Calculated properties

| Compound | Case | Method | Electron affinity [eV] |
|---|---|---|---|
| S8Sn3Ti | 2D sheet | PBEsol | 5.98 |
| PPbS3 | 2D sheet | PBE | 4.06 |